Calculated properties

r2SCAN+rVV10 with HSE06 band edges run on LuN (100)/monoclinic BiVO4 (010) finished: valence band offset of LuN with respect to BiVO4 = 2.88 eV, conduction band offset of LuN with respect to BiVO4 = 0.804 eV
r2SCAN+rVV10 run on orthorhombic BaTiO3 (010) grown on SnO2 (110), coincidence cell 2 finished: work of interfacial separation = 1.69 J/m2, d_min (film–substrate) = 2.02 Å, interfacial dipole = -1.53 eV
r2SCAN+rVV10 with HSE06 band edges run on SrTa4O11 (10-12)/Ge3N4 (10-10) finished: valence band offset of SrTa4O11 with respect to Ge3N4 = -1.06 eV, conduction band offset of SrTa4O11 with respect to Ge3N4 = 0.0303 eV
r2SCAN run on La4SnSb2 (space group #122) (remark: the magnetic order is undecided) finished: maximum on-site magnetic moment = 0.16 μB, magnetisation μ0M = 0.08 T, magnitude of the spin polarisation of the Fermi-level density of states = 15 %, energy gain of the FM state over the most stable alternative spin configuration = 1 meV per magnetic atom